First-principles data

crystal, space group, system, method, remark, result
In1 Te1, -, "2D slab, strained -2% along both in-plane axes", DFT-LDA, -, E_vac − E_CBM 3.90 eV
Ge2NBr, Pmn21, on the lattice of Ge2NCl, rev-vdW-DF2, doubtful, hole conductivity effective mass (directional harmonic mean) 0.666 m0